Calculated properties

crystal, system, functional, remark, "shortest H-Al distance (adsorbate H, surface Al) [angstrom]"
atomic H adsorbed on Al-terminated θ-CuAl2(001) precovered with 16.4 H per nm², 1.46 nm² cell, rev-vdW-DF2, the surface itself rearranges; the search may have missed a lower arrangement of the layer; may include a further rebuilding of the surface, 1.60
atomic H adsorbed on Al-terminated Al3Ta(110) precovered with 17.2 H per nm², 1.4 nm² cell, rev-vdW-DF2, the surface itself rearranges; the search may have missed a lower arrangement of the layer; may include a further rebuilding of the surface, 1.59